Simulation summary

With PBE0-D3(BJ), we obtain for gaseous GaCl3(PMe3) a central-atom-to-ligand Ga-Cl distance of 2.165 Å, a central-atom-to-ligand Ga-P distance of 2.375 Å, an IAO atomic charge at the Ga center of 0.60 e and a net Bader charge on the Ga center of 1.53 e.